First-principles data

ZrTaWTc3 (space group #156); r2SCAN meta-GGA; magnetic moment per atom 0.00 Bohr magnetons per atom
Cd2P3I (space group C2/c); r2SCAN meta-GGA; magnetic moment per atom 0.00 Bohr magnetons per atom